Calculated properties

Calculations on a Ga atom (neighbours O at 1.83, 1.85 and 1.87 Å; H at 1.60 Å; nearest metal Zn at 2.89 Å; 1.6 Å from the defect) at an O vacancy holding one H (charge +1; as H on metal; the missing O was bonded to 1 In and 2 Ga; nearest metals Ga at 1.7 Å, In at 2.2 Å, Ga at 2.5 Å, Zn at 3.0 Å and Ga at 3.5 Å) in low-density a-InGaZnO₄ (ρ = 5.53 g/cm³) with r2SCAN ΔSCF (remark: not checked against measurements; a learned potential made the glass; without the cell's charged background, about 0.2 eV higher per unit of positive charge) yield a Ga 2p binding energy relative to the average for gallium in the defect-free film of 0.10 eV.
Calculations on a Ga atom (neighbours O at 1.83, 1.85, 1.86 and 1.90 Å; nearest metal Ga at 2.97 Å) in a-In–Ga–Zn–O with cation ratio In:Ga:Zn = 2:3:1 (defect-free, melt-quenched sample 1) with r2SCAN ΔSCF (remark: not checked against measurements; a learned potential made the glass) yield a Ga 2p binding energy relative to the average for gallium in the defect-free film of 0.26 eV.
Calculations on a Ga atom (bonded to 4 N at 1.94 to 1.97 Å; 3.0 Å from the defect's centre; 5.9 Å into the GaN from the interface at the Ga face (0001) of GaN) at interstitial H (charge +1; 4.7 Å into the GaN from the interface at the Ga face (0001) of GaN) in a stack of GaN/SiO₂ heterostructure formed on the polar surfaces of GaN with r2SCAN ΔSCF on HSE06 geometries (remark: atoms' shifts narrowly missed their lab check; one small model of the interface) yield a ΔBE (Ga 2p, same atom, with defect minus without) of 0.37 eV.
With r2SCAN ΔSCF, we obtain for a Ga atom (neighbours O at 1.83, 1.85, 1.88 and 1.88 Å; nearest metal Ga at 2.87 Å; 2.8 Å from the defect) at interstitial H (charge +1; as a hydroxyl; nearest metals Ga at 2.4 Å, In at 2.7 Å, Ga at 2.8 Å, Ga at 3.0 Å and In at 3.2 Å) in amorphous In-Ga oxide (In:Ga = 2:1) (remark: not checked against measurements; a learned potential made the glass; without the cell's charged background, about 0.2 eV higher per unit of positive charge) a Ga 2p binding energy relative to the average for gallium in the defect-free film of 0.13 eV.
With LAK ΔSCF on r2SCAN geometries, we obtain for a Ga atom (with a share of the trapped electrons; neighbours O at 1.84, 1.86 and 1.91 Å; nearest metal Zn at 2.57 Å; 1.65 Å from the defect) at an O vacancy (charge 0; the missing O was bonded to 2 Ga and 1 Zn; nearest metals Zn at 1.6 Å, Ga at 1.6 Å, Ga at 1.6 Å, Ga at 3.1 Å and Ga at 3.3 Å) in a-In–Ga–Zn–O with cation ratio In:Ga:Zn = 1:2:1 (remark: not checked against measurements; a learned potential made the glass) a Ga 2p binding energy relative to the average for gallium in the defect-free film of -0.08 eV.
With PBEsol ΔSCF on r2SCAN geometries, we obtain for O on P's site in zinc-blende GaP [F-43m] (charge +1, atom: Ga with 1 O at 2.02 Å and 3 P at 2.36 to 2.40 Å, 2.0 Å from the defect) (remark: such values missed their lab check, which had only other elements) a binding-energy shift of the Ga 2p photoemission peak from its position in the defect-free material of 0.61 eV.
With PBEsol ΔSCF on r2SCAN geometries, we obtain for the (Hᵢ + Al_Ga) complex in monoclinic gallium(III) oxide (charge +1, on the Ga site with 6 O at 1.94 to 2.08 Å, atom: Ga with 4 O at 1.81 to 1.94 Å, 2.3 Å from the defect) (remark: such values missed their lab check, which had only other elements) a Ga 2p XPS chemical shift vs. the equivalent site in the defect-free crystal of 0.74 eV and a Ga 2p BE shift referenced to the mean over Ga sites in the pristine host of 0.81 eV.
Calculations on a Ga atom (with a share of the trapped electrons; neighbours O at 1.91, 1.93 and 1.93 Å; nearest metal Zn at 2.54 Å; 1.61 Å from the defect) at an O vacancy (charge 0; the missing O was bonded to 2 Ga and 2 Zn; nearest metals Zn at 1.6 Å, Ga at 1.6 Å, Zn at 2.2 Å, Ga at 2.3 Å and Ga at 3.2 Å) in non-crystalline Ga-Zn oxide of metal composition Ga:Zn = 5:1 with LAK ΔSCF on r2SCAN geometries (remark: not checked against measurements; a learned potential made the glass) yield a Ga 2p binding energy relative to the average for gallium in the defect-free film of -0.69 eV.